First-principles data

formula  space group  theory  enthalpy of formation [eV/atom]
LaYMo2N6  Pbca  r2SCAN meta-GGA  -1.14